{"formula": "Hf3ZrO", "sg": "Pm-3m", "case": "S substituting for O, 1 in 8", "xc": "r²SCAN+D3(BJ)-ATM", "DOS within ~0.4 eV of E_F [states/eV per atom]": 0.673}
{"formula": "WAl4", "sg": "Cm", "case": "Zn substituting for Al (site 4 of 7), 1 in 24", "xc": "r²SCAN", "unit-cell edge length a [Å]": 5.237, "unit cell dimension b [Å]": 17.70, "lattice parameter c [Å]": 5.193, "average of the 10 shortest interatomic distances from the doping site [Å]": 2.762, "ΔV/V (per-atom volumes) [%]": -0.152}
{"formula": "AlZnAuSc", "sg": "F-43m", "case": "(110)-oriented surface, 6.8 Å thick film", "xc": "HSE06", "theoretical band-gap energy [eV]": 0.0}
{"formula": "Sc2V2AsP3O16", "sg": "Cm", "xc": "r²SCAN", "mean P–neighbor distance (4 nearest neighbors) [Å]": 1.540, "mean As–neighbor distance (4 nearest neighbors) [Å]": 1.689}